Simulation summary

Crystal & Space group & System & Functional & Result \\
\hline
Cu3Sn & P63/mmc & Fe substituting for Sn, site fraction 1/6 & PBEsol & substitution energy E_sub 1.15 eV \\
ordered Mg3In0.75Ga0.25 & P4/mmm & neutral In on the Mg site (site 3 of 5), cell size N_atoms = 32 & r²SCAN & mean radial displacement of the defect's first coordination shell (positive outward) 0.004 Å; maximum host-atom displacement Δr_max 0.014 Å \\
Hg6S5Te & P1 & - & HSE06 & theoretical band gap 1.51 eV \\
Y3GaSi3 & Imm2 & (010) surface, 10.4 Å film & HISS & theoretical band gap 0.00 eV \\